| compound | space group | system | functional | mean lattice thermal conductivity at 300 K by the Boltzmann equation in a learned potential [W/(m K)] | lattice thermal conductivity in its best direction at 300 K by the Boltzmann equation in a learned potential [W/(m K)] | lattice thermal conductivity in its worst direction at 300 K by the Boltzmann equation in a learned potential [W/(m K)] | ratio of the best direction's lattice thermal conductivity to the worst's at 300 K by the Boltzmann equation in a learned potential | mean lattice thermal conductivity with one isotope of each element at 300 K by the Boltzmann equation in a learned potential [W/(m K)] | mean width of the phonons, as a share of their frequency, at 300 K by the Boltzmann equation in a learned potential [%] |
|---|---|---|---|---|---|---|---|---|---|
| Br12La2Sr3 | P-3 | temperature: 300 | Boltzmann equation in PET-MAD, on a structure that the potential relaxed and DFT didn't | 0.85 | 0.89 | 0.82 | 1.08 | 0.85 | 3.9 |
| Sr3Co(CN)3 | P63/m | temperature: 300 | Boltzmann equation in PET-OMat, on a structure that the potential relaxed and DFT didn't | 1.26 | 1.69 | 1.04 | 1.63 | 1.26 | 6.6 |
| BeBrCl3Li2 | R-3 | temperature: 300 | Boltzmann equation in PET-MAD, on a structure that the potential relaxed and DFT didn't | 0.48 | 0.68 | 0.38 | 1.77 | 0.49 | 6.2 |
| BiLiO3 | R3c | temperature: 300 | Boltzmann equation in PET-MAD, on a structure that the potential relaxed and DFT didn't | 9.20 | 10.79 | 8.40 | 1.29 | 9.23 | 2.0 |